r²SCAN+rVV10 with HSE06 band edges gives a vertical WS<sub>2</sub>/MoTe<sub>2</sub> heterostructure of monolayers (remark: this method failed a lab check: barrier for holes) a valence-band offset (MoTe<sub>2</sub> minus WS<sub>2</sub>) of 0.738 eV.
r²SCAN+rVV10 with HSE06 band edges gives a vertical CdPSe<sub>3</sub>/WS<sub>2</sub> heterostructure of monolayers (remark: this method failed a lab check: barrier for holes) a valence-band offset (WS<sub>2</sub> minus CdPSe<sub>3</sub>) of 0.384 eV.
r²SCAN+rVV10 with HSE06 band edges gives a vertical CdPSe<sub>3</sub>/In2Se3-tet heterostructure of monolayers (remark: this method failed a lab check: barrier for holes) a valence-band offset (In<sub>2</sub>Se<sub>3</sub>-tet minus CdPSe<sub>3</sub>) of 0.733 eV.
r²SCAN+rVV10 with HSE06 band edges gives a vertical PtSTe/WSe<sub>2</sub> heterostructure of monolayers (remark: this method failed a lab check: barrier for holes) a valence-band offset (WSe<sub>2</sub> minus PtSTe) of -0.250 eV.